First-principles data

Task: estimate the LC-ωPBE-D3(BJ)/SMD//B3LYP-D4 result for Si-Ge bond breaking by H2O, with assistance from H$_3$PO$_4$, in the water-solvated SiH$_2$(GeH$_3$)-GeH$_3$ cluster model of SiGe (3 further explicit waters, etchant at 1 mol/L, direct path with no adduct) (remark: this method missed its lab check; a structure keeps a stray imaginary mode).
Answer: intermediate free energy referenced to the free reactants (bond broken, entering group bonded to the centre, 25 °C) 139.6 kJ/mol

Task: estimate the ωB97M-V/SMD//B3LYP-D4 result for H$_3$O⁺-mediated Ga–P bond hydrolysis in Ga(OH)$_2$(H$_2$O)–PH$_2$ (GaP cluster model) in aqueous solution (2 further explicit waters, etchant at 1 mol/L, hydrolysis) (remark: this method missed its lab check; a structure keeps a stray imaginary mode; includes the metal's uptake of water; the metal may hold too few waters).
Answer: Gibbs free energy of the intermediate (bond intact, no new ligand other than water on the metal) relative to the separated reactants at 25 °C -5.2 kJ/mol

Q: What does ωB97M-V/C-PCM//B3LYP-D4 give for the aqueous SiH(SiH$_3$)(OH)-SiH$_3$ + H$_3$O⁺ reaction (acid hydrolysis of the Si–Si bond in a cluster model of silicon) (3 further explicit waters, etchant at 1 mol/L, associative path) (remark: this method missed its lab check; a structure keeps a stray imaginary mode; probably too high, as the hydronium must stay beside the bond)?
A: The free energy of the adduct intermediate relative to the isolated reactants at 25 °C is 42.7 kJ/mol.